* trigonal PtTiS2Se2 (P-3m1): BEEF-vdW (remark: doubtful: the gap is so narrow that the bands may be crossed or inverted) calculated direct band gap 0.044 eV
* monoclinic SnSO3 (P21/m), on the lattice of PbSO3: HSE06@PBE calculated direct band gap 3.782 eV
* VTi5C6 (C2/m), -0.75% biaxial strain in the (100) plane: DFT (r2SCAN) maximum distance from C to its first-shell neighbors 2.170 Å, strain perpendicular to the (100) plane 0.383 %
* tetragonal AgSr5 (P4/mmm), +2% biaxial strain in the (100) plane, other dimensions held: TM calculated band gap 0.0 eV